DFT results

r2SCAN meta-GGA run on CrRuRhSi (F-43m) finished: nearest neighbours (Cr–Rh) = 2.56 Å, nearest neighbours (Cr–Ru) = 2.56 Å, nearest neighbours (Ru–Si) = 2.56 Å
r2SCAN meta-GGA run on ordered HfGe0.5Si0.5 (P2_1/m, #11) finished: nearest neighbours (Ge–Si) = 2.51 Å, nearest neighbours (Hf–Si) = 2.67 Å